First-principles data

We ran LC-ωPBE on Ca2IO6Sc (space group R3, No. 146) and found that its lowest q = 0 optical phonon frequency ν_opt (minus sign if imaginary) is 127.5 1/cm.
When Cd3HgS3Se (space group R3m, No. 160) is calculated with BEEF-vdW, the lowest q = 0 optical phonon frequency ν_opt (minus sign if imaginary) is 19.93 1/cm.
We ran r2SCAN on AlCu4Ti (space group Cmmm, No. 65) and found that its lowest q = 0 optical phonon frequency ν_opt (minus sign if imaginary) is 34.05 1/cm.
When BiI6Rh (space group C2, No. 5) (-2.25% uniaxial deformation along [100]) is calculated with rVV10, the lowest q = 0 optical phonon frequency ν_opt (minus sign if imaginary) is 21.57 1/cm.
We ran HISS on F6ScTl (space group R-3, No. 148) (under an applied pressure of 20 GPa) and found that its lowest q = 0 optical phonon frequency ν_opt (minus sign if imaginary) is -39.64 1/cm.
When NbIr (space group P4/mmm) (-1.6% biaxial strain in the (110) plane) is calculated with N12, the lowest q = 0 optical phonon frequency ν_opt (minus sign if imaginary) is 145.6 1/cm.
When F5InZr (space group Imm2, No. 44) is calculated with PBEsol, the lowest q = 0 optical phonon frequency ν_opt (minus sign if imaginary) is 28.28 1/cm, the relative permittivity εr (electronic contribution, averaged over directions) is 2.528 and the direction-averaged n(0) is 1.590.
When AlBGaSb3 (space group Imm2, No. 44) is calculated with PBEsol, the lowest q = 0 optical phonon frequency ν_opt (minus sign if imaginary) is 50.09 1/cm.
We ran HSE06 on Al3InP3Sb (space group Pmm2, No. 25) ((001) plane strained biaxially by -1.5%) and found that its lowest q = 0 optical phonon frequency ν_opt (minus sign if imaginary) is 65.66 1/cm.
When CdPbSe4Sn2 (space group Pmmm, No. 47) (+1.12% shear deformation between [100] and [010]) is calculated with N12, the lowest q = 0 optical phonon frequency ν_opt (minus sign if imaginary) is -56.31 1/cm.
We ran r2SCAN on BiCdF6Rb (space group P312, No. 149) (in the RbHgBiF6 lattice) and found that its lowest q = 0 optical phonon frequency ν_opt (minus sign if imaginary) is -46.90 1/cm, its relative permittivity εr (electronic contribution, averaged over directions) is 2.196, its direction-averaged n(0) is 1.482 and its refractive index difference ne − no is -0.114.
When CFe2Si2Y2 (space group C2/m, No. 12) (under an applied pressure of 1.5 GPa) is calculated with HSE06, the lowest q = 0 optical phonon frequency ν_opt (minus sign if imaginary) is 159.4 1/cm.